* Ir(OH)$_4$(H$_2$O)$_2$⁻ (aq), singlet state, octahedral geometry: ωB97M-V/SMD//B3LYP-D4 with no outer waters E$_{HOMO}$ -7.736 eV, lowest unoccupied MO energy (orbital may be spatially diffuse) 0.775 eV, gas-to-solution transfer energy (continuum solvent model) -380.1 kJ mol⁻¹, dipole moment (origin at the center of mass) 6.21 D